Computed values

With r2SCAN, we obtain for RuCoZnSi [F4̄3m, no. 216] (at 6 GPa) a DOS at EF of 0.902 states/eV per atom, an average band velocity magnitude at EF of 4.093 10⁵ m/s, a spin polarization near the Fermi level of -48.60 % and a maximum local spin moment of 1.577 μB.

Calculations on HfNbN₂ [P3m1, no. 156] (on the lattice of TiNbN2) with LDA yield a DOS at EF of 0.719 states/eV per atom and an average band velocity magnitude at EF of 2.970 10⁵ m/s.

With MS2, we obtain for MnSe [P6₃/mmc, no. 194] (remark: not the ground state) a DOS at EF of 0.205 states/eV per atom, an average band velocity magnitude at EF of 3.122 10⁵ m/s, a spin polarization near the Fermi level of 5.81 % and a maximum local spin moment of 4.430 μB.

Calculations on Zr4In2BO [P-3m1] with r2SCAN yield a DOS at EF of 0.536 states/eV per atom.

Calculations on hcp Ru [P6₃/mmc, no. 194] with r2SCAN (remark: doubtful) yield a DOS at EF of 0.772 states/eV per atom.

Calculations on MnCo [P4/mmm, no. 123] with LDA (VWN) yield a DOS at EF of 1.379 states/eV per atom, an average band velocity magnitude at EF of 3.067 10⁵ m/s, a spin polarization near the Fermi level of 4.00 % and a maximum local spin moment of 0.465 μB.

With AM05, we obtain for Hg₃S₂Se [P3̄m1, no. 164] (on the lattice of Pb3S2Se) (remark: doubtful) a DOS at EF of 0.654 states/eV per atom.

Calculations on TiTa [R3̄m, no. 166] with revPBE yield a DOS at EF of 1.475 states/eV per atom and an average band velocity magnitude at EF of 4.317 10⁵ m/s.

Calculations on CoSb₆Te₂ [P6̄2m, no. 189] with LDA (remark: doubtful) yield a DOS at EF of 0.638 states/eV per atom.

Calculations on ZrMoP [P6̄2m, no. 189] (-0.8% biaxial strain in the (0001) plane) with optB88-vdW yield a DOS at EF of 0.460 states/eV per atom.

With PBEsol, we obtain for Ba₂TiNbS₆ [P3̄m1, no. 164] a DOS at EF of 0.108 states/eV per atom.

Calculations on RuSi₂ [Fm3̄m, no. 225] (on the lattice of NiSi2) with PBEsol yield a DOS at EF of 0.707 states/eV per atom and an average band velocity magnitude at EF of 5.713 10⁵ m/s.